{"formula": "rhombohedral intermetallic Cu₇Al₆", "sg": "No. 166", "case": "Pd incorporated on the Cu sublattice (PdCu) (12-fold site), substitution level 1/28", "xc": "PET-OMat-S (machine-learned potential)", "substitution energy [eV]": -0.94}
{"formula": "CsC2O2", "sg": "C2/m", "case": "B substituting for C, 1 in 16", "xc": "LDA", "remark": "doubtful: it includes the strain energy of another functional's geometry", "substitution energy [eV]": -0.42}
{"formula": "trigonal MnHfAs₂ (manganese hafnium arsenide)", "sg": "No. 164", "case": "P incorporated on the As sublattice (PAs) (next to 3 Hf and 3 Mn), substitution level 1/16", "xc": "PET-OMat-S (machine-learned potential)", "substitution energy [eV]": -0.39}
{"formula": "orthorhombic intermetallic Sr₅MgZn₂", "sg": "No. 69", "case": "La incorporated on the Sr sublattice (LaSr) (9-fold site), substitution level 1/20", "xc": "PET-MAD-S 1.6 (machine-learned potential)", "substitution energy [eV]": 0.12}
{"formula": "rhombohedral CrTa₂NbC₄ (chromium tantalum niobium carbide)", "sg": "No. 160", "case": "Sn incorporated on the Nb sublattice (SnNb), substitution level 1/4", "xc": "OFR2", "remark": "doubtful: it includes the strain energy of another functional's geometry", "substitution energy [eV]": 5.65}
{"formula": "monoclinic Hf₃Rh₂CuGaAl₂", "sg": "No. 8", "case": "Ge incorporated on the Al sublattice (GeAl), substitution level 1/6", "xc": "r2SCAN", "substitution energy [eV]": 0.26}
{"formula": "monoclinic Ca₂ScAgTe₄ (calcium scandium silver telluride)", "sg": "No. 10", "case": "Cu incorporated on the Ca sublattice (CuCa) (site 2 of 2), substitution level 1/8", "xc": "HSE06", "remark": "doubtful: it includes the strain energy of another functional's geometry", "substitution energy [eV]": 4.07}
{"formula": "cubic NaMgIrH₆ (sodium magnesium iridium hydride)", "sg": "No. 216", "case": "Mn incorporated on the Ir sublattice (MnIr), substitution level 1/4", "xc": "PBEsol", "substitution energy [eV]": 2.94}
{"formula": "antiperovskite Ni₃ZnN", "case": "O incorporated on the N sublattice (ON), substitution level 1/8", "xc": "MS-PBEl", "remark": "doubtful: it includes the strain energy of another functional's geometry", "substitution energy [eV]": -0.81}
{"formula": "KP2BiSe6", "sg": "P21", "case": "Sn substituting for Bi, 1 in 4", "xc": "r2SCAN", "substitution energy [eV]": 0.70}
{"formula": "trigonal ScIn₅N₆ (scandium indium nitride)", "sg": "No. 157", "case": "C incorporated on the N sublattice (CN) (site 2 of 3), substitution level 1/18", "xc": "PET-OMat-S (machine-learned potential)", "substitution energy [eV]": 3.05}
{"formula": "tetragonal intermetallic HfZr₂Ga₂", "sg": "No. 127", "case": "Al incorporated on the Ga sublattice (AlGa), substitution level 1/12", "xc": "r2SCAN+SOC", "remark": "doubtful: it includes the strain energy of another functional's geometry", "substitution energy [eV]": 0.46}
{"formula": "hexagonal intermetallic PdCu₂Sn₂", "sg": "No. 187", "case": "Zn incorporated on the Pd sublattice (ZnPd), substitution level 1/6", "xc": "MACE-MPA-0 (machine-learned potential)", "substitution energy [eV]": 1.40}
{"formula": "tetragonal Fe₂PtNiN (iron platinum nickel nitride)", "sg": "No. 123", "case": "Ru incorporated on the Fe sublattice (RuFe), substitution level 1/12", "xc": "r2SCAN", "substitution energy [eV]": 1.21}
{"formula": "β-zinc(II) oxalate", "case": "Hg incorporated on the Zn sublattice (HgZn), substitution level 1/6", "xc": "rVV10", "substitution energy [eV]": 2.77}
{"formula": "PtCoO₂ delafossite", "case": "Be incorporated on the Pt sublattice (BePt), substitution level 1/7", "xc": "r2SCAN", "substitution energy [eV]": -0.88}